Cl on O's site in amorphous In-Zn oxide (In:Zn = 2:1), Fermi level at the conduction band minimum, against ½Cl2 and ½O2 by DFT (r2SCAN) (remark: a learned potential made the glass; not checked against measurements; some sites trap no further electrons) → std. dev. of formation energy over sites, q = +1 0.43 eV